First-principles data

compound & symmetry & system & functional & remark & surface energy γ [J/m²] \\
\hline
trigonal As1 Ga1 In1 N1 & P3m1, No. 156 & (11$\bar{2}$0) slab, 7.4 Å film & RPBE+D3 & doubtful: it includes the strain energy of another functional's geometry & 0.11 \\